Simulation summary

At the r2SCAN+rVV10 level, Mo(110) on La2SiO5(100) (X1 oxyorthosilicate structure) shows an equilibrium interfacial distance d_0 of 2.03 angstrom. At the r2SCAN+rVV10 level, the interface between molybdenum(110) and yttrium tantalate (010) (M′-fergusonite structure) shows an equilibrium interfacial distance d_0 of 1.93 angstrom. At the r2SCAN+rVV10 level, the interface between bismuth(0001) and magnesium orthosilicate (100) (olivine structure) shows an equilibrium interfacial distance d_0 of 2.55 angstrom. According to r2SCAN+rVV10, the interface between iridium(111) and calcium stannate (001) (orthorhombic perovskite structure) has an equilibrium interfacial distance d_0 of 1.90 angstrom. According to r2SCAN+rVV10, the interface between tungsten(110) and Hf-terminated strontium hafnate (101) (orthorhombic perovskite structure) has an equilibrium interfacial distance d_0 of 1.79 angstrom. According to r2SCAN+rVV10, the interface between cadmium(0001) and lanthanum scandate (100) (orthorhombic perovskite structure) has an equilibrium interfacial distance d_0 of 2.54 angstrom. According to r2SCAN+rVV10, the interface between niobium(110) and magnesium oxide (110) (rock salt structure) has an equilibrium interfacial distance d_0 of 2.19 angstrom. According to r2SCAN+rVV10, the interface between nickel(001) and alumina(100) (β-gallia structure) has an equilibrium interfacial distance d_0 of 2.16 angstrom. According to r2SCAN+rVV10, the interface between titanium nitride (001) and Sr-terminated strontium zirconate (010) (orthorhombic perovskite structure) has an equilibrium interfacial distance d_0 of 2.31 angstrom. At the r2SCAN+rVV10 level, the interface between hafnium(0001) and lithium oxide (111) (antifluorite structure) shows an equilibrium interfacial distance d_0 of 2.57 angstrom.